DFT results

Compound & Space group & Theory & Result \\
\hline
Au1 Pd4 Se8 & F-43m, #216 & r2SCAN & nearest neighbours (Pd–Se) 2.51 Å; nearest neighbours (Au–Se) 2.54 Å \\
F4 In1 Sc1 & C2/c, #15 & r2SCAN & r2SCAN gap without the coupling 2.98 eV \\
Cu2MnO4 & Fdd2 & r²SCAN+U & volume 11 Å³/atom \\
ordered Cs₀.₇₅Na₀.₂₅O₂ & I-42m, #121 & r2SCAN & field gradient Vzz (Na) -0.74 ×10²¹ V/m²; field gradient's asymmetry (Na) 0.05; quadrupole coupling size (Na) 1.85 MHz; highest NQR line (Na) 0.928 MHz \\